CeTa2O6 in P4/mmm, no. 123 | DFT-r2SCAN (remark: the magnetic order is undecided) | largest atom-resolved magnetic moment 1.14 μ_B | magnetization 0.11 T | abs(P(E_F)) 50 % | magnetic energy difference ΔE = E_other − E_FM (lowest-energy other order) 4 meV per magnetic atom
Hg3I2 in Fdd2, no. 43 | r2SCAN+D4 | heat of formation -0.20 eV atom⁻¹